According to r2SCAN meta-GGA, K2NiF4-type K2MgF4 has a Bader volume averaged over K sites of 18.7 Å³, a Bader volume averaged over Mg sites of 4.4 Å³ and a Bader volume averaged over F sites of 15.2 Å³.

According to r2SCAN meta-GGA, MnAu3Zn5 in P63/mcm, No. 193 has a formation energy of -0.20 eV atom⁻¹.